At the AFQMC on the volume (against r2SCAN) level, Ba2O6SrTe (space group No. 148) shows an auxiliary-field quantum Monte Carlo correction to the volume of -1.0 %.
At the AFQMC on the volume (against r2SCAN) level, BrCsI (space group No. 139) shows an auxiliary-field quantum Monte Carlo correction to the volume of -4.3 %.